Computed values

crystal & symmetry & system & method & result \\
\hline
Sc3O2F5 & Pnma & at 600 K & r2SCAN & cubic anharmonic force as a percentage of the harmonic force at classical thermal displacements 19; percentage contribution of four-phonon processes to the scattering of heat-carrying phonons 13; percentage contribution of tunneling to thermal conductivity 44 \\
CdZn7Se8 & F-43m & at 300 K & r2SCAN & cubic anharmonic force as a percentage of the harmonic force at classical thermal displacements 22; percentage contribution of four-phonon processes to the scattering of heat-carrying phonons 15 \\